Calculated properties

At the DFT (PBE) level, NbTiN₂(112̄0) (P3m1, No. 156) (6.4 Å slab) shows a nearest-neighbor distance averaged over all atoms of 1.939 Å, a geometric slab thickness excluding atomic radii of 4.867 Å and a shortest interatomic contact of 1.891 Å. According to DFT (PBEsol), a (101̄0) slab of AuCuSn₂ (thickness ≈ 7 Å, Ge substituted for the outermost Sn) has a nearest-neighbor distance averaged over all atoms of 2.562 Å, an out-of-plane distance between the outermost atoms of 4.914 Å and a nearest-neighbour distance from a substitution site to the rest of the slab of 2.507 Å. At the DFT (PBE) level, MoGaSi(0001) (P3₂12, No. 153) (13.2 Å slab) shows a nearest-neighbor distance averaged over all atoms of 2.575 Å, a geometric slab thickness excluding atomic radii of 11.31 Å and a shortest interatomic contact of 2.488 Å. According to DFT (PBEsol), Zn₆SeTe₅(100) (C2, No. 5) (19.1 Å slab) has a nearest-neighbor distance averaged over all atoms of 2.541 Å, a geometric slab thickness excluding atomic radii of 17.40 Å and a shortest interatomic contact of 2.396 Å. At the DFT (PBE) level, the (11-20) surface of wurtzite ZnS (P63mc) (7.7 Å film) shows a nearest-neighbor distance averaged over all atoms of 2.293 Å, a geometric slab thickness excluding atomic radii of 6.035 Å and a shortest interatomic contact of 2.265 Å. At the DFT (PBE) level, AlTaO₄(110) (I4₁md, No. 109) (9.2 Å slab) shows a nearest-neighbor distance averaged over all atoms of 1.882 Å, a geometric slab thickness excluding atomic radii of 8.889 Å and a shortest interatomic contact of 1.857 Å. According to r2SCAN meta-GGA, the (100) surface of Ag3Al (Pmmn) (9.2 Å film) has a nearest-neighbor distance averaged over all atoms of 2.819 Å, a geometric slab thickness excluding atomic radii of 7.076 Å and a shortest interatomic contact of 2.797 Å. According to DFT (PBEsol), MoPb₂(0001) (P6₂22, No. 180) (7.6 Å slab) has a nearest-neighbor distance averaged over all atoms of 2.762 Å, a geometric slab thickness excluding atomic radii of 5.692 Å and a shortest interatomic contact of 2.405 Å. According to PBE+D3(BJ), a two-dimensional structure of NbS₂ (R3̄m, No. 166) (thickness of 2 layers) has a nearest-neighbor distance averaged over all atoms of 2.469 Å, an out-of-plane distance between the outermost atoms of 9.079 Å and an average layer spacing d_avg of 5.971 Å. At the DFT-LDA level, Ru(001) (Fm3̄m, No. 225) (5.6 Å slab) shows a nearest-neighbor distance averaged over all atoms of 2.594 Å, a geometric slab thickness excluding atomic radii of 3.598 Å and a shortest interatomic contact of 2.594 Å. According to DFT (PBE), CoNiAl₂(110) (Pmm2, No. 25) (4.3 Å slab) has a nearest-neighbor distance averaged over all atoms of 2.453 Å, a geometric slab thickness excluding atomic radii of 2.466 Å and a shortest interatomic contact of 2.347 Å. According to DFT (PBEsol), the (100) surface of alpha-cristobalite GeO2 (P41212) (9.9 Å film) has a nearest-neighbor distance averaged over all atoms of 1.752 Å, a geometric slab thickness excluding atomic radii of 7.208 Å and a shortest interatomic contact of 1.735 Å. At the r2SCAN+D3(BJ) level, a two-dimensional structure of Cu₂WP₂Cl₂ (Fmm2, No. 42) (thickness of 4 layers) shows a nearest-neighbor distance averaged over all atoms of 2.265 Å, an out-of-plane distance between the outermost atoms of 18.33 Å and an average layer spacing d_avg of 5.189 Å. According to DFT-LDA, half-Heusler TiPtGe(110) (F4̄3m, No. 216) (6.2 Å slab) has a nearest-neighbor distance averaged over all atoms of 2.488 Å, a geometric slab thickness excluding atomic radii of 4.242 Å and a shortest interatomic contact of 2.447 Å. According to DFT (PBE), RbC₈(101̄0) (P6/mmm, No. 191) (4.3 Å slab) has a nearest-neighbor distance averaged over all atoms of 1.485 Å, a geometric slab thickness excluding atomic radii of 3.529 Å and a shortest interatomic contact of 1.243 Å. At the DFT (PBE) level, MgSnAs₂(112̄0) (R3m, No. 160) (6.4 Å slab) shows a nearest-neighbor distance averaged over all atoms of 2.579 Å, a geometric slab thickness excluding atomic radii of 4.998 Å and a shortest interatomic contact of 2.520 Å. At the DFT (PBEsol) level, Zr₂SiGe(010) (Pmn2₁, No. 31) (7.0 Å slab) shows a nearest-neighbor distance averaged over all atoms of 2.589 Å, a geometric slab thickness excluding atomic radii of 5.278 Å and a shortest interatomic contact of 2.512 Å. According to DFT (PBEsol), FeNiB₂(010) (Pmn2₁, No. 31) (10.2 Å slab) (remark: doubtful) has a nearest-neighbor distance averaged over all atoms of 1.940 Å, a geometric slab thickness excluding atomic radii of 9.060 Å and a shortest interatomic contact of 1.809 Å. At the DFT (PBE) level, TaPO(010) (P2₁/c, No. 14) (5.7 Å slab) shows a nearest-neighbor distance averaged over all atoms of 2.032 Å, a geometric slab thickness excluding atomic radii of 4.044 Å and a shortest interatomic contact of 1.828 Å. At the DFT (PBEsol) level, Co₄SiGe(010) (P2₁/m, No. 11) (7.4 Å slab) shows a nearest-neighbor distance averaged over all atoms of 2.310 Å, a geometric slab thickness excluding atomic radii of 6.094 Å and a shortest interatomic contact of 2.245 Å. At the DFT (PBE) level, C54 TiGe₂(001) (11.0 Å slab) shows a nearest-neighbor distance averaged over all atoms of 2.641 Å, a geometric slab thickness excluding atomic radii of 9.109 Å and a shortest interatomic contact of 2.582 Å. According to DFT (PBE), the (11-20) surface of Ni3CuSn2 (P-6m2) (4.3 Å film) has a nearest-neighbor distance averaged over all atoms of 2.569 Å, a geometric slab thickness excluding atomic radii of 2.996 Å and a shortest interatomic contact of 2.530 Å. At the DFT (PBEsol) level, chalcopyrite AgGaSe₂(110) (4.2 Å slab) shows a nearest-neighbor distance averaged over all atoms of 2.393 Å, a geometric slab thickness excluding atomic radii of 3.252 Å and a shortest interatomic contact of 2.346 Å. According to DFT (PBEsol), EuB₆(110) (Pm3̄m, No. 221) (11.7 Å slab) has a nearest-neighbor distance averaged over all atoms of 1.846 Å, a geometric slab thickness excluding atomic radii of 10.49 Å and a shortest interatomic contact of 1.633 Å.